SnNbS4 (P2/m) | optB88-vdW | electronic DOS in a window of about ±0.2 eV centered on the Fermi energy: 0.449 states/eV per atom | Hill shear modulus: 23.53 GPa | Young's modulus (Voigt–Reuss–Hill average): 58.57 GPa
ordered Hf0.5Zr0.5C (R-3m), Cl on the C site, sublattice concentration 1/14 | DFT (PBEsol) | substitution energy: 0.01 eV
Si2CN4 (100) surface (Aea2), 5.5 Å thick layer | GLLB-SC | calculated band-gap energy: 6.48 eV
GaAlSbBi, (11-20) film, about 9 Å thick (on the ordered crystal's own axes), with P for the outermost Bi | HSE06@PBE | calculated smallest valence-to-conduction band gap at the same k-point: 1.072 eV